r²SCAN run on H_i in amorphous InGaZnO4 with a low mass density of 5.24 g/cm³, charge +1, as a hydroxyl whose O is bonded to In at 2.14 Å, In at 2.17 Å, with the next O 2.72 Å from H (remark: a learned potential made the glass; this method's wavenumbers just missed their lab check) finished: harmonic ν(O-H) = 3748 1/cm, O-H bond length = 0.967 Å, Bader charge of H = 0.57 e